RbPtO6I (space group P312), +0.8% (11-20) biaxial strain by DFT (LDA) -> calculated band gap 2.00 eV
Ta4Se3S5 (space group Cm) by HSE06+D3(BJ) -> density of states within about 0.4 eV of the Fermi energy 0.351 states/eV per atom
NaS2F2 (space group C2/m) by DFT (LDA) -> E_form -1.61 eV per atom
Pd2CuSn2 (space group P-3m1), on the lattice of Pd2AgSn2 by DFT-PBEsol (remark: without LO-TO splitting) -> highest-frequency Γ mode without LO–TO splitting 184 cm⁻¹